Calculated properties

Crystal, Space group, Case, Functional, Remark, Result, observed
ordered LiMg0.5Hg0.5, P4/mmm, -, AM05, -, density of states within about 0.4 eV of the Fermi level 0.366 states/eV per atom; shear modulus (Hill average) 19.90 GPa; Young's modulus (Hill average) 49.50 GPa; Poisson's ratio (Hill average) 0.244; longitudinal speed of sound in a polycrystal 3.317 km/s; transverse speed of sound in a polycrystal 1.931 km/s, -
4H-germanium, -, -, RPBE, doubtful: the gap is so narrow that the bands may be crossed or inverted, calculated smallest direct gap 0.047 eV, -
Fe2SeTe, P4mm, "sheet, 2 layers", rev-vdW-DF2, doubtful, work function 4.4 eV, -
Al2CoCu, P4/mmm, -, PBEsol, -, density of states within about 0.4 eV of the Fermi level 0.442 states/eV per atom, -
BiSb3Se2Te4, -, nanosheet, PBEsol, -, electron affinity 4.4 eV, -
(010) W3SiGe5 surface, Fmm2, 21.2 Å slab, r2SCAN, -, density of states within about 0.2 eV of the Fermi level 0.438 states/eV per atom, -
HfZrCO, R3m, -, PBEsol, -, lowest optical phonon at the zone centre (negative if imaginary) 160.1 cm⁻¹, -
AlGaPAs, Pmc21, "(010) surface, 13.6 Å film", HSE06@PBE, -, ionization energy 5.6 eV, -
Au2CuSn3, P-3m1, -, PBEsol, -, density of states within about 0.4 eV of the Fermi level 0.336 states/eV per atom; shear modulus (Hill average) 29.94 GPa; Young's modulus (Hill average) 80.94 GPa; elastic constant C11 117.3 GPa; elastic constant C12 82.05 GPa; elastic constant C13 63.87 GPa, -
ZnWO4 (zinc tungstate), C2/c, "nanosheet, 1 ML", r2SCAN0, -, calculated smallest direct gap 6.152 eV, -
ordered Sn0.25Si0.25Ge0.5, P-4m2, -, PBEsol, -, volume 25 Å³/atom, -
pyrochlore yttrium hafnate, -, -, HSE06@PBE, -, calculated band gap 5.0 eV, -
ordered Cd0.8Hg0.2S, R3m, -, r2SCAN, -, energy of formation -0.7 eV/atom, -
(100) RbTlO surface, P4/nmm, 12.7 Å slab, HSE06@PBE, -, electron affinity 3.0 eV, -
RbK2B2Ta3O12, Amm2, -, mBJ, doubtful, hole mass (harmonic mean over directions) 3.528 m_e, -
(110) beta-nickel monoaluminide surface, -, 8.0 Å slab, PBE, doubtful: it includes the strain energy of another functional's geometry, surface energy 1.5 J/m2, -
(010) In2GaAs2Sb surface, Imm2, 12.9 Å slab, HSE06+D3(BJ), -, calculated band gap 1.1 eV, -
Na3As-type sodium antimonide, -, -, PBEsol, -, lattice constant a 5.308 Å; lattice constant c 9.437 Å; density 2.751 g/cm³; mean distance to the nearest neighbour 3.102 Å; shortest distance between two atoms 3.065 Å, "a = 5.366, c = 9.515 Å (hexagonal), density = 2.68 g/cm³ (hexagonal, calculated from X-ray cell)"
PtGe2 (platinum digermanide), Pnnm, "(100) surface, 11.5 Å slab", PBEsol, -, surface energy 1.7 J/m2, -
Laves phase KBi2, -, -, PET-OMat-S (machine-learned potential), -, energy of formation -0.3 eV/atom, -
(0001) Co2Ni surface, P-3m1, 6.0 Å slab, r2SCAN, -, net moment 1.5 μB/atom, -
ordered WSe1.5S0.5, Cm, -, r2SCAN+D3(BJ), -, mean spacing of the layers 6.474 Å, -
SbVS4, P2/m, "nanosheet, 2L", PBE+D3(BJ), doubtful, cleavage energy 0.4 J/m2, -
(11-20) Sr2OS surface, R-3m, 4.0 Å slab, LDA, -, electron affinity 1.2 eV, -
HfZrN2, P-6m2, "neutral N vacancy, 36-atom cell", PBE, -, mean outward shift of the defect site's first shell of neighbours 0.034 Å; largest shift of a host atom 0.092 Å, -
AlBiO3, R-3, -, PBEsol, -, energy of formation -2.1 eV/atom, -
Cu2WP2Cl2, Fmm2, "nanosheet, 4L", r2SCAN+D3(BJ), doubtful, work function 3.8 eV, -
RuCuAl4, R-3m, "neutral aluminum on the ruthenium site, 24-site supercell", PBEsol, -, mean outward shift of the defect site's first shell of neighbours 0.136 Å; largest shift of a host atom 0.146 Å, -
InH2F, P4/mmm, "cadmium on the indium site, on 1 of 8 sublattice sites", PBE, -, lattice constant a 3.773 Å; lattice constant c 4.350 Å; mean distance from the doped site to its 4 nearest neighbours 1.908 Å; change in volume per atom -0.749 %, -
(100) LaAgAl3 surface, I4mm, 8.7 Å slab, PET-MAD-S 1.6 (machine-learned potential), -, surface energy 1.2 J/m2, -
W3MoSe7Te, Cm, "Sb substituting for W (site 1 of 3), 1 in 6", rVV10, -, lattice constant a 27.71 Å; lattice constant b 3.410 Å; lattice constant c 5.984 Å; mean distance from the doped site to its 6 nearest neighbours 2.827 Å; change in volume per atom 4.224 %, -
Hf2ZrCN2, P-3m1, "neutral nitrogen monovacancy, 24-atom simulation cell, with respect to the elemental phases", r2SCAN, -, defect formation energy 3.7 eV, -